DFT results

With PBEsol (partly with r²SCAN force constants) + T-matrix and Boltzmann transport, we obtain for a Cu_Si center in 3C-silicon carbide (space group F4̄3m) (charge -1, 2 unpaired electrons, no free-carrier scattering) (remark: the same calculation in r2SCAN missed its lab check on dopants that give free carriers; the defect's scattering is probably a little low; leaves out scattering by the defect's spin or reorientation; may not be converged in the phonon mesh; rough, as its electronic state depends on the k-points; sensitive to a small gap between the defect's levels) a lattice thermal conductivity (LTC) with 1 × 10^17 defects/cm^3 at T = 300 K of 474 W/m-K, a κL at 300 K with 1 × 10¹⁸ defects/cm³ of 423 W/m-K, a kL (300 K, defect conc. 1e19 cm⁻³) of 279 W/m-K and a lattice thermal conductivity at 300 K for a defect concentration of 1 × 10²⁰ cm⁻³ of 106 W/m-K.

With HSE06 (partly with r²SCAN force constants) + T-matrix and Boltzmann transport, we obtain for an As_Hf center in baddeleyite-type hafnia (charge +1, no free-carrier scattering, averaged over directions) (remark: the same calculation in r2SCAN missed its lab check on dopants that give free carriers; the defect's scattering is probably a little low; the host's anharmonic force constants fit less well than usual) a lattice thermal conductivity (LTC) with 1 × 10^17 defects/cm^3 at T = 300 K of 13.1 W/m-K, a κL at 300 K with 1 × 10¹⁸ defects/cm³ of 13.0 W/m-K, a kL (300 K, defect conc. 1e19 cm⁻³) of 12.8 W/m-K, a lattice thermal conductivity at 300 K for a defect concentration of 1 × 10²⁰ cm⁻³ of 11.0 W/m-K and a phonon thermal conductivity at 300 K and a defect density of 1 × 10²¹ cm⁻³ of 6.43 W/m-K.

With PBEsol (partly with r²SCAN force constants) + T-matrix and Boltzmann transport, we obtain for a Si_O center in ZnInGaO₄ (indium gallium zinc oxide) (space group R3m) (ordered model, (1 Zn + 3 In)-coordinated O site, charge +4, Si relaxed off the site, like an interstitial beside a vacancy, no free-carrier scattering, 1e20 defects/cm³, averaged over directions) (remark: the same calculation in r2SCAN missed its lab check on dopants that give free carriers; the defect's scattering is probably a little low; the real, disordered material conducts heat much less well; rough, as an atom is too loosely held to be harmonic) a lattice thermal conductivity (T = 300 K, boundary mean free path Λb = 20 nm) of 3.56 W/m-K, a lattice thermal conductivity (T = 300 K, boundary mean free path Λb = 100 nm) of 4.91 W/m-K and a lattice thermal conductivity (T = 300 K, boundary mean free path Λb = 1000 nm) of 6.95 W/m-K.

Calculations on a Pb_Ga center in β-gallium(III) oxide (octahedral Ga site, charge +1, no free-carrier scattering, 1e20 defects/cm³, averaged over directions) with PBEsol (partly with r²SCAN force constants) + T-matrix and Boltzmann transport (remark: the same calculation in r2SCAN missed its lab check on dopants that give free carriers; the defect's scattering is probably a little low) yield a κL (300 K, defect IFC perturbation only) of 15.5 W/m-K.